rMS-RPBEl predicts that the (100) surface of H2InPO5 (space group P-1) (10.4 Å film) (remark: doubtful: it includes the strain energy of another functional's geometry) has a surface energy of 0.75 J m-2.
r2SCAN+D3(BJ) predicts that Cl on the S site (next to 3 Ti) in PtS4Ti (space group P-3m1, trigonal) (1 out of 16) has a unit cell dimension a of 3.480 angstrom, a c-axis lattice parameter of 11.03 angstrom, a mean distance between the dopant and its 3 nearest neighbours of 2.553 angstrom and a ΔV_atom/V_atom of 0.810 %.
r2SCAN+SOC gives Zr on the Ta site in ordered Ta0.5Nb0.5W (space group F-43m, cubic) (Zr doping level: 25%) a density of states within about 0.4 eV of the Fermi energy of 0.801 states/eV per atom.
LDA (VWN) gives Cu2NbTi2W (space group P4mm, tetragonal) a density of states within about 0.4 eV of the Fermi energy of 0.768 states/eV per atom.
r2SCAN+SOC gives Ra2Sn (111) (space group Fm-3m, cubic) (t_film = 14.7 Å) an EA of 1.89 eV.
DFT (r2SCAN) predicts that the (10-11) surface of Zr5C4 (space group R-3m) (11.5 Å film) has a density of states within about 0.2 eV of the Fermi energy of 0.529 states/eV per atom.
DFT-LDA gives the (11-20) surface of Ga4AlP3As2 (space group R3m) (7.8 Å film) an EA of 4.38 eV.
optB88-vdW gives a film, in (110) orientation, of AgBiMg (≈12 Å thick, Ag → Au substitution at the outermost Ag sites) a density of states within about 0.2 eV of the Fermi energy of 0.256 states/eV per atom.
DFT (r2SCAN) predicts that S substituting for O (6-fold site) in Ba3SrTa2O9 (space group P-3m1) (1 in 27) has an energy of substitution of 2.71 eV.
r2SCAN+rVV10 predicts that Ru on the Ge site in Bi4GeTe7 (space group P-3m1, trigonal) (1 out of 4) has an energy of substitution of 0.77 eV.
PET-MAD-S 1.6 (machine-learned potential) predicts that GeHfV (100) (space group P4/nmm, tetragonal) (t_film = 3.7 Å) has a surface energy of 2.47 J m-2.
DFT (r2SCAN) gives Ge3PbS8Se2Sn8Te2 (space group Cm, monoclinic) a volume of 27.3 Å3/atom.
DFT (r2SCAN) gives Al2CTi6 (space group Fm-3m, cubic) a magnetization M of 0.25 Bohr magnetons per atom.
hybrid DFT (HSE06) predicts that AgCl3Na2 (001) (space group I4/mmm, tetragonal) (t_film = 8.3 Å) has an ionization energy of 5.94 eV.
DFT-LDA predicts that BeSe2TeZn2 (11-20) (space group P3m1, trigonal) (t_film = 9.9 Å) has an EA of 4.03 eV.
r2SCAN+SOC gives Ge substituting for P (site 1 of 4) in Al8P5Sb3 (space group Amm2) (1 in 20) a calculated largest gap near EF of 0.929 eV and a calculated energy separation between the highest filled and lowest empty states of 0.000 eV.
hybrid DFT (HSE06) predicts that CuNb3Ru4 (100) (space group I4/mmm, tetragonal) (t_film = 8.8 Å) has a density of states within about 0.2 eV of the Fermi energy of 0.449 states/eV per atom.
r2SCAN+D4+SOC gives F4Fr5H (110) (space group I4/m, tetragonal) (t_film = 13.7 Å) an EA of 0.45 eV.
PET-OMAD-S (machine-learned potential) predicts that Sn on the Nb site in Cr3Si-type Nb3Si (1 out of 24) has an energy of substitution of 0.77 eV.
GAM gives N on the O site in tetragonal OPd (space group P42/mmc, tetragonal) (1 out of 16) an energy of substitution of 2.28 eV.
HISS predicts that scheelite LuNbO4 (001) (t_film = 10.7 Å) has an EA of 3.02 eV.
TASK predicts that Ca on the Mg site in MgNi2O4 (space group I41/amd, tetragonal) (1 out of 4) has a net spin magnetisation per cell of 8 μ_B and a largest local spin magnetic moment μ_spin of 0.886 μ_B.
DD-RSH-CAM gives H8SeSr8Te3 (space group C2/m, monoclinic) a calculated band gap Eg of 2.83 eV.
HISS predicts that Bi2OSr3 (110) (space group Cmcm, orthorhombic) (t_film = 11.3 Å) has a calculated band gap Eg of 0.00 eV.